## CrFeAs2 (P-3m1), +1.5% biaxial strain in the (0001) plane
LDA results
density of states within about 0.2 eV of the Fermi level: 0.748 states/eV per atom
mean Fermi velocity: 2.915 10⁵ m/s
spin polarisation near the Fermi level: 48.07 %
largest spin moment on one atom: 2.292 μB